DFT results

We ran harmonic transition-state theory on optB88-vdW//rev-vdW-DF2 on the loss of one F atom from adsorbed BF3 to the Rh(100) surface, leaving BF2* and F* (remark: the same calculation in rev-vdW-DF2 missed its lab check on barriers) and found that its log10 of the forward rate coefficient in s⁻¹ at 200 °C is 3.8, its log10 of the forward rate coefficient in s⁻¹ at 300 °C is 5.1, its log10 of the forward rate coefficient in s⁻¹ at 400 °C is 6.0, its log10 of the backward rate constant in site⁻¹ s⁻¹ at 300 °C and unit coverages is 10.5 and its log10 of the reactive sticking coefficient at 300 °C is -7.3.
When the surface reaction BH2OC(CH3)(CHC(CH3)(O))_ads → acac_ads + BH2_ads on Ru(10-11) (acac: acetylacetonate) is calculated with harmonic transition-state theory on optB88-vdW//rev-vdW-DF2 (remark: the same calculation in rev-vdW-DF2 missed its lab check on barriers; a lower, chelated state may have been missed), the log10 of the forward rate coefficient in s⁻¹ at 200 °C is 4.2, the log10 of the forward rate coefficient in s⁻¹ at 300 °C is 5.7 and the log10 of the forward rate coefficient in s⁻¹ at 400 °C is 6.7.
We ran harmonic transition-state theory on optB88-vdW//rev-vdW-DF2 on the reaction acac* + HCOOH* → Hacac* + HCOO* on Ir(100) (Hacac: acetylacetone (enol), acac: acetylacetonate) (remark: the same calculation in rev-vdW-DF2 missed its lab check on barriers; the barrier may be too low, as DFT didn't follow the whole path; a lower minimum lies just before the saddle) and found that its log10 of the site-normalized forward rate constant in s⁻¹ at unit coverages, 200 °C is 10.9, its log10 of the site-normalized forward rate constant in s⁻¹ at unit coverages, 300 °C is 10.9 and its log10 of the site-normalized forward rate constant in s⁻¹ at unit coverages, 400 °C is 10.9.